At the r2SCAN+rVV10 level, C12H12EuNaO12 (C2221) shows an electrons per atom (filled shells, C 2p) of 2.4, a band centre from the valence band top (filled shells, C 2p) of -4.89 eV, an electrons per atom (filled shells, O 2p) of 4.8 and a band centre from the valence band top (filled shells, O 2p) of -3.35 eV.

According to r2SCAN+rVV10, C₁₇H₁₆N₄O₂ (#2) has an electrons per atom (filled shells, N 2p) of 3.8 and a band centre from the valence band top (filled shells, N 2p) of -3.92 eV.

According to r2SCAN, NbCo2Ir (Cmcm) has an electrons per atom (filled shells, Nb 4d) of 4.3, a band centre from the Fermi level (filled shells, Nb 4d) of -3.23 eV, an electrons per atom (filled shells, Co 3d) of 7.7, a band centre from the Fermi level (filled shells, Co 3d) of -2.53 eV, an electrons per atom (filled shells, Ir 5d) of 7.9 and a band centre from the Fermi level (filled shells, Ir 5d) of -3.74 eV.

According to r2SCAN, Ti₂Fe₂CoPtAl₂ (#115) has an electrons per atom (filled shells, Pt 5d) of 8.9, a band centre from the Fermi level (filled shells, Pt 5d) of -4.67 eV, an electrons per atom (filled shells, Al 3p) of 2.6 and a band centre from the Fermi level (filled shells, Al 3p) of -3.47 eV.

According to r2SCAN, HfZr₂Sn₂ (#127) has an electrons per atom (filled shells, Sn 5p) of 2.9 and a band centre from the Fermi level (filled shells, Sn 5p) of -2.90 eV.

According to r2SCAN+rVV10, C₁₄H₁₂O₈S₄ (#2) has an electrons per atom (filled shells, S 3p) of 3.7 and a band centre from the valence band top (filled shells, S 3p) of -4.94 eV.

At the r2SCAN level, Y2ScRhPd2Sn3 (Amm2) shows an electrons per atom (filled shells, Pd 4d) of 9.3, a band centre from the Fermi level (filled shells, Pd 4d) of -3.50 eV, an electrons per atom (filled shells, Sn 5s) of 1.3, a band centre from the Fermi level (filled shells, Sn 5s) of -7.91 eV, an electrons per atom (filled shells, Sn 5p) of 2.9 and a band centre from the Fermi level (filled shells, Sn 5p) of -2.91 eV.

According to r2SCAN+U, KFeB₄O₆F₃ (#14) has an electrons per atom (filled shells, K 3p) of 6.0, a band centre from the valence band top (filled shells, K 3p) of -12.77 eV, an electrons per atom (filled shells, Fe 3d) of 6.2, a band centre from the valence band top (filled shells, Fe 3d) of -3.15 eV, an electrons per atom (filled shells, B 2p) of 1.0 and a band centre from the valence band top (filled shells, B 2p) of -7.50 eV.

At the r2SCAN+rVV10 level, Rb₂HgIn₂I₆ (#2) shows an electrons per atom (filled shells, Rb 4p) of 6.0, a band centre from the valence band top (filled shells, Rb 4p) of -10.42 eV, an electrons per atom (filled shells, Hg 5d) of 9.9, a band centre from the valence band top (filled shells, Hg 5d) of -6.08 eV, an electrons per atom (filled shells, In 5s) of 1.4 and a band centre from the valence band top (filled shells, In 5s) of -4.38 eV.

According to r2SCAN, Ba₃Ca₅ (#99) has an electrons per atom (filled shells, Ba 5p) of 6.0 and a band centre from the Fermi level (filled shells, Ba 5p) of -14.61 eV.

At the r2SCAN+rVV10 level, C2H8Cl2MnN4O2 (Iba2) shows an electrons per atom (filled shells, Mn 3d) of 5.2, a band centre from the valence band top (filled shells, Mn 3d) of -1.97 eV, an electrons per atom (filled shells, C 2p) of 1.6, a band centre from the valence band top (filled shells, C 2p) of -7.47 eV, an electrons per atom (filled shells, O 2p) of 4.8 and a band centre from the valence band top (filled shells, O 2p) of -4.47 eV.

At the r2SCAN level, Ba₂Bi₂Si₄O₁₃ (#15) shows an electrons per atom (filled shells, Ba 5p) of 5.9, a band centre from the valence band top (filled shells, Ba 5p) of -10.64 eV, an electrons per atom (filled shells, Bi 6s) of 1.8, a band centre from the valence band top (filled shells, Bi 6s) of -7.86 eV, an electrons per atom (filled shells, Bi 6p) of 1.3 and a band centre from the valence band top (filled shells, Bi 6p) of -3.90 eV.

According to r2SCAN+rVV10, Li2UI6 (P-31c) has an electrons per atom (filled shells, U 6d) of 2.4, an electrons per atom (filled shells, U 5f) of 2.9, a band centre from the valence band top (filled shells, U 5f) of -0.59 eV, an electrons per atom (filled shells, I 5p) of 5.3 and a band centre from the valence band top (filled shells, I 5p) of -1.95 eV.

At the r2SCAN level, MgZr₃Al (#63) shows an electrons per atom (filled shells, Zr 4d) of 3.2, a band centre from the Fermi level (filled shells, Zr 4d) of -1.40 eV, an electrons per atom (filled shells, Al 3p) of 2.5 and a band centre from the Fermi level (filled shells, Al 3p) of -2.25 eV.

According to r2SCAN+rVV10, GeTaF₇ (#11) has an electrons per atom (filled shells, Ge 4s) of 1.8, a band centre from the valence band top (filled shells, Ge 4s) of -3.10 eV, an electrons per atom (filled shells, Ge 4p) of 0.8, a band centre from the valence band top (filled shells, Ge 4p) of -3.52 eV, an electrons per atom (filled shells, Ta 5d) of 2.0 and a band centre from the valence band top (filled shells, Ta 5d) of -4.92 eV.

At the r2SCAN level, BaAuGa₂ (#63) shows an electrons per atom (filled shells, Ga 4p) of 2.5 and a band centre from the Fermi level (filled shells, Ga 4p) of -2.72 eV.